Task: estimate the r2SCAN meta-GGA result for Ba3Li2ZnCd3Ga6 [C2, monoclinic].
Answer: average distance between Zn and its 5 nearest neighbours 2.711 Å and average distance between Li and its 5 nearest neighbours 2.773 Å

Q: What does optB88-vdW give for Hf3Zr6N(110) surface [Cmc21, orthorhombic] (8.3 Å slab)?
A: The density of states within about 0.2 eV of the Fermi energy is 1.131 states/eV per atom.

Q: What does HSE06 hybrid DFT give for the point defect S_{Te} (site 1 of 2) in Ta2WSe4Te2 [P3m1, trigonal] (1 out of 8) (remark: doubtful: it includes the strain energy of another functional's geometry)?
A: The substitution energy E_sub is -1.23 eV.

Q: What does r2SCAN+SOC give for Te substituting for Se in Y5SnSe4 [I4/m] (1 in 12)?
A: The density of states within about 0.4 eV of the Fermi energy is 0.410 states/eV per atom.

Q: What does DFT-LDA give for Sc4ZnS2 [P21/m, monoclinic]?
A: The density of states within about 0.4 eV of the Fermi energy is 0.705 states/eV per atom.

Task: estimate the BEEF-vdW result for the (100) surface of Au3Ge2 [P-1] (14.7 Å film).
Answer: work function φ 4.81 eV

Q: What does r2SCAN+D3(BJ) give for W substituting for In in zinc-blende InAs [F-43m] (1 in 16)?
A: The substitution energy E_sub is 3.42 eV.

Task: estimate the r2SCAN+D4+SOC result for the point defect V_{Ga}[0] (next to 1 In, 1 Se and 2 Te) in a sheet of In2Ga2Se3Te (relative to the pure elements, supercell of 32 atoms) (remark: doubtful: it includes the strain energy of another functional's geometry).
Answer: E_f 2.28 eV

Task: estimate the DFT (PBEsol) result for Ta3NbMo4 [Im-3m, cubic].
Answer: bulk elastic modulus 245 GPa

Q: What does PET-OMat-S (machine-learned potential) give for Mg8Si3Ge [Pm-3m, cubic]?
A: The arithmetic mean of the Voigt and Reuss shear moduli is 44.82 GPa, the Young's modulus (Voigt–Reuss–Hill average) is 108.3 GPa, the ω_max(Γ) of the simulation cell is 321.6 cm^-1, the energy of mixing ΔE_mix (reference states: Mg2Ge and Mg2Si, both in space group Fm-3m) is -0.557 meV/atom, the Poisson's ratio (Voigt–Reuss–Hill average) is 0.208 and the polycrystalline longitudinal sound velocity is 7.346 km/s.

Q: What does DFT (PBEsol) give for the point defect Cu_{i}[0] in BaCrSeO6 [C2, monoclinic] (27-site supercell)?
A: The computed HOMO-LUMO energy gap ΔEHL is 0.000 eV.

Task: estimate the SevenNet-0 (machine-learned potential) result for BaMgO2 [P3121, trigonal].
Answer: arithmetic mean of the Voigt and Reuss shear moduli 36.94 GPa, Young's modulus (Voigt–Reuss–Hill average) 95.09 GPa, C11 121.5 GPa, C12 53.70 GPa, C13 50.04 GPa and C33 119.9 GPa

Q: What does DFT (PBEsol) give for the point defect V_{Si}[0] in Pd4Ni2Ge2Si [Amm2, orthorhombic] (relative to the pure elements, supercell of 36 atoms)?
A: The E_f is 3.63 eV.

Q: What does DFT (PBEsol) give for Cd substituting for In in Hf6PdIn2 [P-62m] (1 in 6)?
A: The density of states within about 0.4 eV of the Fermi energy is 0.989 states/eV per atom.

Q: What does DFT-LDA give for the point defect V_{N}[0] in Sc3AlN2 [P63/mmc, hexagonal] (relative to the pure elements, supercell of 48 atoms) (remark: doubtful: it includes the strain energy of another functional's geometry)?
A: The E_f is 5.12 eV.

Q: What does BLYP give for VIr3(0001) surface [P63/mmc, hexagonal] (8.6 Å slab) (remark: doubtful: it includes the strain energy of another functional's geometry)?
A: The surface energy γ is 2.10 J m⁻².